HSE12 run on CaZnGe (space group P63/mmc), (11-20) surface, 8.5 Å film (remark: doubtful: it includes the strain energy of another functional's geometry) finished: γ_surf = 1.08 J m⁻²
HSE06 hybrid DFT run on CaYO4 (space group #8) finished: theoretical energy band gap = 0.00 eV
HSE06 hybrid DFT run on Pt4ZnCd2Al (space group #42) finished: theoretical energy band gap = 0.00 eV
BEEF-vdW run on RuIr2Co2, film with its surfaces parallel to the (0001) planes, about 10 Å thick (on the ordered crystal's own axes), with Rh for the outermost Ir finished: density of states within about 0.2 eV of the Fermi energy = 1.425 states/eV per atom, degree of spin polarisation around EF = -31.43 %, max. atomic spin moment ms = 1.741 μ_B
DFT (PBEsol) run on ordered Mg0.25Hg0.5Zn0.25Te(11-20) surface (space group #160), 6.8 Å film finished: electron affinity χ = 3.84 eV
DFT-LDA run on Mo3GeSi5 (space group Imm2), (110) surface, 12.2 Å film finished: E_vac − EF = 4.75 eV
r²SCAN+SOC run on SrMg4La5 (space group #123), zirconium on the lanthanum site (ZrLa) (8-fold site), 1 in 20 (remark: doubtful: it includes the strain energy of another functional's geometry) finished: substitution energy = 0.82 eV
HSE06 hybrid DFT run on Fr2PdSe2 (space group #71), arsenic on the selenium site (AsSe), 1 in 14 finished: a-axis length = 3.905 Å, unit cell dimension b = 7.987 Å, unit-cell parameter c = 10.98 Å, avg. dopant–NN distance (2 neighbors) = 2.433 Å, ΔV/V (per-atom volumes) = 0.352 %